crystal & system & method & remark & result \\
\hline
gaseous BMe2(PH3)⁺ & singlet, cation of: dimethyl(phosphine)boron & ωB97X-D3(BJ) & - & Hirshfeld charge on B 0.23 e; Hirshfeld charge per methyl ligand 0.07 e; phosphine ligand charge (Hirshfeld) 0.64 e \\
amorphous 1:3:6 indium-gallium-zinc oxide & Ga atom (neighbours O at 1.85, 1.88 and 1.96 Å; H at 1.55 Å; nearest metal Zn at 2.75 Å; 1.55 Å from the defect) at an O vacancy holding two H (charge 0; as two H on metals; the missing O was bonded to 1 Ga and 3 Zn; nearest metals Zn at 2.0 Å, Zn at 2.1 Å, Ga at 2.6 Å, Zn at 2.8 Å and Zn at 3.3 Å) & LAK on r²SCAN geometries & such values missed their lab check; a learned potential made the glass & ⁷¹Ga quadrupole coupling constant (C_Q) 30.8 MHz; η (EFG) 0.82 \\
the gas-phase ion-pair formation e⁻ + WO2F2 → WOF2⁺ + O⁻ + e⁻ & - & CCSD(T)//ωB97X-D3(BJ) & not checked against measurements & reaction threshold energy from thermochemistry at 0 K 14.91 eV \\
gas-phase dissociation GeH2⁺ (in loosely held pieces) → GeH + H⁺ & - & ωB97M-V//ωB97X-D3(BJ) & not checked against measurements & dissociation energy at 0 K 7.61 eV \\